orthorhombic Nb2TaAsP2 (Imm2, orthorhombic) by GGA-PBEsol -> bulk modulus K 199 GPa
orthorhombic Pt2Ir2Sr4CN3 (Fmmm, orthorhombic) by GGA-PBEsol -> bulk modulus K 112 GPa
SnZn3Se2Te2 (Amm2) by PET-OMAD-S (machine-learned potential) -> bulk modulus K 46 GPa
Zn3Se2Te (P3m1) by PBEsol+U+D4 -> bulk modulus K 62 GPa
monoclinic NbPtSe4 (P2/m, monoclinic) by GFN1-xTB (tight binding) -> bulk modulus K 67 GPa
monoclinic HgMgSeTe (Cm, monoclinic) by r²SCAN -> bulk modulus K 43 GPa
orthorhombic PdK2F3Br (Amm2, orthorhombic) by SevenNet-0 (machine-learned potential) -> bulk modulus K 18 GPa
RbK2LuBr6 (R3) by MACE-MPA-0 (machine-learned potential) -> bulk modulus K 11 GPa
B4NP2As (Pmm2) by GGA-PBEsol -> bulk modulus K 184 GPa
cubic AgCaSrAs (F-43m, cubic) by MACE-MPA-0 (machine-learned potential) -> bulk modulus K 32 GPa
monoclinic Hf2SrBa3S8 (C2, monoclinic) by HSE06 -> bulk modulus K 30 GPa
AuAgSn (Imm2) by GGA-PBEsol -> bulk modulus K 65 GPa
tetragonal Pt3Nb (P4/mmm, tetragonal) by BEEF-vdW -> bulk modulus K 209 GPa
triclinic Ga4Pb3CaO10 (P1, triclinic) by GGA-PBEsol -> bulk modulus K 116 GPa
hexagonal GaAs (P63/mmc, hexagonal) by r²SCAN -> bulk modulus K 79 GPa; vs expt.: GaAs (F-43m): bulk modulus = 74.8 GPa (single crystal, 300 K, from single-crystal elastic constants)
tetragonal MgLuNO (P4/mmm, tetragonal) by GGA-PBEsol -> bulk modulus K 167 GPa
tetragonal CaSrB4C4 (I422, tetragonal) by PET-MAD-S 1.6 (machine-learned potential) -> bulk modulus K 136 GPa
monoclinic WSrCd2O6 (C2/m, monoclinic) by HSE06 -> bulk modulus K 117 GPa
rhombohedral Nb4Ti (R-3m, rhombohedral) by GGA-PBEsol -> bulk modulus K 167 GPa
MgGa2Se4 (I-4) by r²SCAN -> bulk modulus K 38 GPa
cubic CoCa4 (Pm-3m, cubic) by HSE06 -> bulk modulus K 26 GPa
rhombohedral BaNa4As2 (R-3m, rhombohedral) by vdW-DF-cx -> bulk modulus K 27 GPa
RbCdIrBr6 (P312) by MACE-MPA-0+D3(BJ) (machine-learned potential) -> bulk modulus K 15 GPa
tetragonal RuCuCaGe2 (I-4m2, tetragonal) by MACE-MPA-0 (machine-learned potential) -> bulk modulus K 88 GPa